Calculated properties

Task: estimate the DFT (PBEsol) result for Y3Ru2Cu (space group P4/mmm).
Answer: elastic constant C33 148.4 GPa, elastic constant C44 39.97 GPa, Drude plasma energy (mean over directions) 4.413 eV, Drude plasma energy (along c) 4.932 eV, resistivity times mean free path, ρλ (mean over directions) 14.84 10⁻¹⁶ Ω m² and resistivity times mean free path, ρλ (in the basal plane) 17.23 10⁻¹⁶ Ω m²

Q: What does DFT (PBEsol) give for hexagonal Pd3Ni3Ge2Si (space group P-62m)?
A: The elastic constant C33 is 225.3 GPa, the elastic constant C44 is 98.92 GPa, the Poisson's ratio (Hill average) is 0.357, the longitudinal speed of sound in a polycrystal is 5.381 km/s, the transverse speed of sound in a polycrystal is 2.536 km/s and the elastic Debye temperature is 362.7 K.

Task: estimate the rev-vdW-DF2 result for Te2As2S (space group R-3m).
Answer: elastic constant C33 39.63 GPa, elastic constant C44 18.81 GPa and Poisson's ratio (Hill average) 0.233

Task: estimate the r2SCAN meta-GGA result for Cu2Al3 (space group P-3m1).
Answer: elastic constant C33 260.1 GPa, elastic constant C44 62.69 GPa, Poisson's ratio (Hill average) 0.270, longitudinal speed of sound in a polycrystal 6.535 km/s, transverse speed of sound in a polycrystal 3.669 km/s and elastic Debye temperature 498.3 K

Q: What does DFT (PBEsol) give for rhombohedral TaW6 (space group R-3m)?
A: The elastic constant C33 is 492.2 GPa, the elastic constant C44 is 156.4 GPa, the Poisson's ratio (Hill average) is 0.292, the longitudinal speed of sound in a polycrystal is 5.136 km/s, the transverse speed of sound in a polycrystal is 2.783 km/s and the elastic Debye temperature is 367.6 K.

Task: estimate the DFT-LDA result for rhombohedral Cs3K2AgSb2 (space group R-3m).
Answer: elastic constant C33 44.13 GPa, elastic constant C44 6.13 GPa, Poisson's ratio (Hill average) 0.280, longitudinal speed of sound in a polycrystal 2.645 km/s, transverse speed of sound in a polycrystal 1.463 km/s and elastic Debye temperature 144.2 K

Q: What does DFT (PBEsol) give for TiV5 (space group P-3m1)?
A: The elastic constant C33 is 221.7 GPa, the elastic constant C44 is 48.09 GPa, the Drude plasma energy (mean over directions) is 5.426 eV, the Drude plasma energy (in the basal plane) is 5.256 eV, the Drude plasma energy (along c) is 5.751 eV and the resistivity times mean free path, ρλ (along c) is 4.690 10⁻¹⁶ Ω m².

Task: estimate the DFT (PBEsol) result for trigonal GeSi11 (space group P3m1).
Answer: elastic constant C33 207.1 GPa, elastic constant C44 46.81 GPa, Poisson's ratio (Hill average) 0.233, Vickers hardness (empirical estimate) 8.989 GPa, longitudinal speed of sound in a polycrystal 8.094 km/s and transverse speed of sound in a polycrystal 4.775 km/s

Task: estimate the r2SCAN meta-GGA result for RuCo2Al3 (space group P4/mmm).
Answer: elastic constant C33 367.5 GPa, elastic constant C44 144.4 GPa, Poisson's ratio (Hill average) 0.230, longitudinal speed of sound in a polycrystal 7.423 km/s, transverse speed of sound in a polycrystal 4.397 km/s and elastic Debye temperature 633.4 K

Q: What does DFT (PBEsol) give for hexagonal BaNi (space group P6_3/mmc)?
A: The elastic constant C33 is 102.3 GPa, the elastic constant C44 is 11.66 GPa, the Poisson's ratio (Hill average) is 0.343, the longitudinal speed of sound in a polycrystal is 3.111 km/s, the transverse speed of sound in a polycrystal is 1.521 km/s and the elastic Debye temperature is 172.3 K.

Task: estimate the DFT (PBEsol) result for tetragonal LaTiAu2Ga (space group I-4m2).
Answer: elastic constant C33 134.2 GPa, elastic constant C44 39.89 GPa, Drude plasma energy (mean over directions) 2.616 eV, Drude plasma energy (in the basal plane) 2.864 eV, Drude plasma energy (along c) 2.030 eV and resistivity times mean free path, ρλ (mean over directions) 18.92 10⁻¹⁶ Ω m²

Task: estimate the DFT (PBEsol) result for rhombohedral Cs3NbSe3Te (space group R3m).
Answer: elastic constant C33 29.50 GPa, elastic constant C44 11.14 GPa, highest zone-centre vibration of the computed cell 316.1 cm⁻¹, Poisson's ratio (Hill average) 0.308, longitudinal speed of sound in a polycrystal 2.143 km/s and transverse speed of sound in a polycrystal 1.129 km/s

Task: estimate the DFT (PBEsol) result for trigonal CsLiNiF6 (space group P312).
Answer: elastic constant C33 52.94 GPa, elastic constant C44 12.08 GPa, Poisson's ratio (Hill average) 0.305, longitudinal speed of sound in a polycrystal 3.468 km/s, transverse speed of sound in a polycrystal 1.835 km/s and elastic Debye temperature 241.3 K

Task: estimate the rev-vdW-DF2 result for tetragonal Cs3Ag2Cl (space group P4/mmm).
Answer: elastic constant C33 24.21 GPa, elastic constant C44 8.23 GPa, Poisson's ratio (Hill average) 0.220, longitudinal speed of sound in a polycrystal 2.241 km/s, transverse speed of sound in a polycrystal 1.343 km/s and elastic Debye temperature 128.2 K

Q: What does r2SCAN meta-GGA give for tetragonal B2AsSb (space group P-4m2)?
A: The elastic constant C33 is 240.0 GPa, the elastic constant C44 is 125.5 GPa, the Poisson's ratio (Hill average) is 0.152, the Vickers hardness (empirical estimate) is 16.35 GPa, the longitudinal speed of sound in a polycrystal is 6.800 km/s and the transverse speed of sound in a polycrystal is 4.356 km/s.

Task: estimate the DFT (PBEsol) result for hexagonal Ti4InMgC2 (space group P-6m2).
Answer: elastic constant C33 216.7 GPa, elastic constant C44 13.62 GPa and Poisson's ratio (Hill average) 0.327

Q: What does DFT (PBEsol) give for Mg2Y2LuIn (space group P-3m1)?
A: The elastic constant C33 is 122.0 GPa, the elastic constant C44 is 27.37 GPa, the highest zone-centre vibration of the computed cell is 238.3 cm⁻¹, the energy of mixing from Mg2Y3In and Mg2Lu3In in the P-3m1 structure is -4.677 meV/atom, the Poisson's ratio (Hill average) is 0.254 and the longitudinal speed of sound in a polycrystal is 4.093 km/s.

Task: estimate the HSE12s result for tetragonal BaLaO (space group P4/nmm).
Answer: elastic constant C33 32.12 GPa, elastic constant C44 4.18 GPa, Poisson's ratio (Hill average) 0.284, longitudinal speed of sound in a polycrystal 3.003 km/s, transverse speed of sound in a polycrystal 1.649 km/s and elastic Debye temperature 159.7 K

Task: estimate the DFT (PBEsol) result for tetragonal BaIrRhC2 (space group I-4m2).
Answer: elastic constant C33 182.7 GPa, elastic constant C44 25.60 GPa, Drude plasma energy (mean over directions) 3.171 eV, Drude plasma energy (in the basal plane) 3.205 eV, Drude plasma energy (along c) 3.103 eV and resistivity times mean free path, ρλ (mean over directions) 28.13 10⁻¹⁶ Ω m²

Q: What does DFT (PBEsol) give for trigonal Pt3Ag2Cu (space group P-3m1)?
A: The elastic constant C33 is 320.4 GPa, the elastic constant C44 is 44.64 GPa, the Drude plasma energy (mean over directions) is 6.839 eV, the Drude plasma energy (in the basal plane) is 7.575 eV, the Drude plasma energy (along c) is 5.054 eV and the resistivity times mean free path, ρλ (mean over directions) is 8.724 10⁻¹⁶ Ω m².

Task: estimate the HSE06 hybrid DFT result for tetragonal FeIn3 (space group P4_2/mnm) (remark: doubtful: a missing or small moment may come from starting with too little spin, or none).
Answer: elastic constant C33 120.9 GPa and elastic constant C44 68.07 GPa

Task: estimate the DFT (PBEsol) result for SrMgS2O8 (space group P-3m1).
Answer: elastic constant C33 93.25 GPa, elastic constant C44 38.51 GPa, Poisson's ratio (Hill average) 0.278, longitudinal speed of sound in a polycrystal 6.180 km/s, transverse speed of sound in a polycrystal 3.428 km/s and elastic Debye temperature 482.4 K

Q: What does DFT (PBEsol) give for ZrNi2Si2 (space group I4/mmm) (at 5 GPa)?
A: The elastic constant C33 is 322.9 GPa, the elastic constant C44 is 112.7 GPa, the Poisson's ratio (Hill average) is 0.301, the longitudinal speed of sound in a polycrystal is 7.042 km/s, the transverse speed of sound in a polycrystal is 3.756 km/s and the elastic Debye temperature is 530.2 K.

Measurements on GaP (F-43m) find a Poisson's ratio of 0.31 (single crystal), a longitudinal speed of sound of 6.32 km/s (298 K) and a transverse speed of sound of 3.75 km/s. Measurements on GaP (zinc-blende, F-43m) find a Knoop hardness of 950 kgf/mm².
Task: estimate the DFT (PBEsol) result for tetragonal gallium phosphide (space group P4_2/mnm).
Answer: elastic constant C33 165.0 GPa, elastic constant C44 40.50 GPa, Poisson's ratio (Hill average) 0.292, Vickers hardness (empirical estimate) 5.673 GPa, longitudinal speed of sound in a polycrystal 5.693 km/s and transverse speed of sound in a polycrystal 3.088 km/s